Calculations on Tb2O3 in C2/m with r2SCAN meta-GGA (remark: 4f levels left out) yield a distance to the convex hull of 23 meV atom⁻¹ and a ρ of 8.70 g/cm³. Measurements on Tb2O3 (C2/m) find a density of 8.561 g/cm³ (monoclinic). With r2SCAN meta-GGA, we obtain for orthorhombic perovskite BaHfS3 a shear modulus of 39.1 GPa, a Young's modulus of elasticity of 101 GPa, a Poisson's ratio (μ) of 0.29, a ρ of 5.55 g/cm³, a hydrostatic bulk modulus of 79.7 GPa and a universal elastic anisotropy (AU) of 0.20. With r2SCAN meta-GGA, we obtain for the Sr-Mg-In compound Sr2Mg3In2 in C2/m a second-order elastic constant C11 of 61.9 GPa, a second-order elastic constant C12 of 19.9 GPa, a second-order elastic constant C13 of 16.1 GPa, a second-order elastic constant C22 of 68.1 GPa, a second-order elastic constant C23 of 23.2 GPa and a second-order elastic constant C33 of 51.0 GPa. With r2SCAN meta-GGA, we obtain for the V-Rh compound V3Rh2 in I4/mmm a hyperbolic bandwidth of 0.00 eV and an interband ε2 averaged over 800–2500 nm of 60. With r2SCAN meta-GGA, we obtain for the scandium manganese silicide Sc2Mn3Si in C2 a free-carrier plasma frequency of 1.42 eV, an rms band velocity at the Fermi level of 1.27 ×10⁵ m/s, a ρ0λ product of 36.1 ×10⁻¹⁶ Ω m², a plasma frequency along the direction where it is lowest of 0.91 eV, a maximum plasma energy ħω_p of 1.84 eV and a ρλ along the most favorable axis of 24.1 ×10⁻¹⁶ Ω m². With r2SCAN meta-GGA, we obtain for MgHf2MnIr2Al2 in P-4m2 a product of resistivity and electron mean free path along the least favourable axis of 125 ×10⁻¹⁶ Ω m². Calculations on the Ho-Au-Al compound HoAuAl in Pnma with r2SCAN meta-GGA yield an absorptive part of the interband relative permittivity at 0.5 eV of 51, an absorptive part of the interband relative permittivity at 0.75 eV of 36, an absorptive part of the interband relative permittivity at 1 eV of 35, an absorptive part of the interband relative permittivity at 1.25 eV of 30, an absorptive part of the interband relative permittivity at 1.5 eV of 22 and an absorptive part of the interband relative permittivity at 2 eV of 17. Calculations on the molybdenum chromium silicide Mo5CrSi2 in P-4m2 with r²SCAN with spin–orbit coupling yield a magnetocrystalline anisotropy energy per unit volume of 0.22 MJ/m³, an E_MCA of 0.16 meV per magnetic atom and a spin contribution to the magnetization of 0.07 T. With r2SCAN meta-GGA, we obtain for Sr2YPaN4 in P2/m a number of electrons in occupied 2p states per N atom of 4.2 and a nitrogen 2p band centre (filled states only, valence band top at zero) of -1.54 eV. Calculations on Zr3PN in Cmcm with r2SCAN meta-GGA yield a product of resistivity and electron mean free path along the least favourable axis of 45.1 ×10⁻¹⁶ Ω m². Calculations on the Y-Au-Zn compound Y5AuZn2 in I4/mcm with r2SCAN meta-GGA yield a mean atomic volume of 25.6 Å^3/atom. With r2SCAN meta-GGA, we obtain for Co3Al3Si in R-3m an electric field gradient Vzz at Co of -2.07 ×10²¹ V/m², a η of the EFG at Co of 0.95, a magnitude of CQ(Co) of 21.0 MHz, a highest NQR transition frequency for Co of 4.07 MHz, an electric field gradient Vzz at Al of 3.28 ×10²¹ V/m² and a η of the EFG at Al of 0.50.